missing Ge atom close to the GeO₂/Ge(001) heterointerface, Δz = 8.4 Å into Ge from interface 2, site with coordination 4 (all Ge); HSE06 (remark: one site in one model; this method missed its lab check); A_iso(73Ge) of the atom with the highest spin population, q = +1: -139.4 MHz
(V_O + H) complex near the SiO₂/Si₀.₅Ge₀.₅(001) interface, Si₀.₅Ge₀.₅ relaxed, 0.0 Å from interface 1 on the amorphous SiO₂ side; HSE06 (remark: one site in one model; this method missed its lab check); A_iso(73Ge) of the atom with the highest spin population, q = 0: -118.6 MHz